According to rev-vdW-DF2, Ru(acac)(CO)$_2$ on Ru(10$\bar{1}$5) (acac: acetylacetonate) (remark: some starts fell apart, so it may be short-lived) has a shortest Ru(adsorbate)–Ru(surface) bond length of 2.66 Å, a shortest C–Ru bond length between adsorbate and surface of 2.07 Å, a shortest O–Ru bond length between adsorbate and surface of 1.96 Å, a d$_{max}$(C-C) within the adsorbate of 1.51 Å, a longest C-O bond length in the adsorbate of 1.35 Å and an intra-adsorbate Ru–O bond length of 2.17 Å.